| compound | space group | functional | L* value | CIELAB red-green coordinate a* | yellowness (b*) | metric chroma C*$_{ab}$ |
|---|---|---|---|---|---|---|
| Zn$_{2}$RuY$_{3}$ | Cmmm, orthorhombic | r2SCAN meta-GGA | 74 | -1 | 3 | 3 |
| Sc4RhGe8 | Pmm2 | r2SCAN meta-GGA | 78 | 0.00 | 1 | 1 |
| Rh$_{4}$MnSc$_{3}$ | P4/mmm, tetragonal | r2SCAN meta-GGA | 73 | 7 | 11 | 13 |
| BePa$_{2}$B$_{10}$ | Pbam, orthorhombic | r2SCAN meta-GGA | 67 | 7 | -8 | 11 |
| Zn$_{15}$Ni$_{2}$La$_{2}$ | R-3m, rhombohedral | r2SCAN meta-GGA | 84 | -1 | 3 | 4 |
| Y2CoIr | Fm-3m | r2SCAN meta-GGA | 77 | 4 | 5 | 6 |
| Cu$_{2}$YSb$_{2}$O$_{4}$S$_{2}$ | I4/mmm, tetragonal | r2SCAN+rVV10 | 58 | -3 | 5 | 6 |
| GaMnNb$_{6}$ | Pm-3, cubic | r2SCAN meta-GGA | 83 | 0.00 | 3 | 3 |
| AuCu$_{2}$Mg | Pmmn, orthorhombic | r2SCAN meta-GGA | 90 | -1 | 12 | 12 |
| Pd$_{2}$ScLaGe$_{2}$ | P-3m1, trigonal | r2SCAN meta-GGA | 70 | 1 | -4 | 4 |
| PuZnPN | R-3m | r2SCAN meta-GGA | 61 | 0.00 | -1 | 1 |
| ZnCu$_{12}$Ge$_{3}$ | P4/mmm, tetragonal | r2SCAN meta-GGA | 89 | 0.00 | 23 | 23 |
| L21 InAg$_{2}$Tb | - | r2SCAN meta-GGA | 80 | -4 | 9 | 10 |
| Sn$_{9}$Y$_{2}$Ca | P4/mmm, tetragonal | r2SCAN meta-GGA | 90 | 0.00 | 3 | 3 |
| PtPd$_{2}$Sr$_{4}$ | R-3m, rhombohedral | r2SCAN meta-GGA | 76 | -1 | 1 | 1 |
| Y3RhPt2ZnIn2 | Amm2 | r2SCAN meta-GGA | 72 | 4 | -7 | 8 |